Simulation summary

[DFT-HSE06] CaScSe2 (No. 123), (110) slab, 14.0-Å-thick slab: work function = 2.3 eV
[BEEF-vdW] MnRh4NiGa2 (P4/mmm), neutral Ga vacancy (site 2 of 2), 32-atom cell: density of states within about 0.4 eV of the Fermi level = 0.851 states/eV per atom, spin polarisation near the Fermi level = 9.47 %, net spin moment of the cell = 23.89 μB, largest spin moment on one atom = 3.376 μB